First-principles data

Al2SnTe [I-42d] | MACE-MPA-0 (machine-learned potential) | heat of formation: -0.1 eV/atom
Ba₄PtPdBr₂ [P2/m, #10], neutral palladium-on-bromine antisite defect (site 2 of 2), pure-element reservoirs, 32-atom supercell | r2SCAN+SOC (remark: doubtful: it includes the strain energy of another functional's geometry) | energy of formation: 3.4 eV
YRuSi [P4/nmm, #129], neutral yttrium-on-ruthenium antisite defect, pure-element reservoirs, 24-atom supercell | MACE-MPA-0 (machine-learned potential) | energy of formation: 2.4 eV
Zn₅HgTe₆ [P31m, #157] | r²SCAN | average electron effective mass: 0.10 mₑ
ZrTi₄NbN₆ [P3m1, #156], neutral zirconium-on-titanium antisite defect (site 1 of 4), pure-element reservoirs, 48-atom supercell | PET-OMat-S (machine-learned potential) (remark: doubtful: the cells may differ in a second way, such as a distortion that only some of them made, so their differences needn't come from the stated change) | energy of formation: 0.0 eV
Sc₂VC₂ [C2/c, #15], (010) slab, 19.3 Å slab | HSE06 | WF: 3.1 eV
CuAgCdSiTe4 [C2] | HSE06 | volumetric mass density: 5.715 g/cm3 | avg. NN distance r_NN: 2.615 Å | average nearest-neighbor distance around Cu (CN = 4): 2.595 Å | average nearest-neighbor distance around Ag (CN = 4): 2.773 Å
Zr₂Ni₃CuGa₂ [P3m1, #156], lead replacing gallium (next to 3 Cu and 3 Ni), 1 out of 8 | GGA-PBEsol | substitutional energy: 1.4 eV
W₇Ag [Cmmm, #65] | MACE-MPA-0 (machine-learned potential) | V/N: 16 Å³/atom
Fe4IrCoGe2 [P-4m2], As substituting for Ge, 1 in 8 | GGA-PBEsol | substitutional energy: 0.6 eV
Sc₃Zr₃MnAs₂ [P31m, #157], neutral manganese-on-scandium antisite defect, pure-element reservoirs, 27-atom supercell | PET-OMat-S (machine-learned potential) | energy of formation: 1.8 eV
Y₂CF₂ [P3̄m1, #164], (112̄0) slab, 9.1 Å slab | WC | calculated lowest direct bandgap: 0.903 eV
Sr₂NiCu₃Si₂ [P3m1, #156], (112̄0) slab, 4.1 Å slab | r2SCAN+rVV10 | calculated E_gap: 0.0 eV
CaPt₂ZnSi [P4/nmm, #129], neutral calcium vacancy defect, pure-element reservoirs, 30-atom supercell | GGA-PBEsol | energy of formation: 3.4 eV
MgHfNiCu [F4̄3m, #216], (110) slab, 6.6 Å slab | r²SCAN | avg. NN distance r_NN: 2.596 Å | separation of the film's two opposite outermost atomic planes: 4.649 Å | minimum atomic pair distance r_min: 2.479 Å
MgCd₂HgS₄ [I4̄2m, #121], phosphorus replacing sulfur, 1 out of 16 | r²SCAN | substitutional energy: 2.6 eV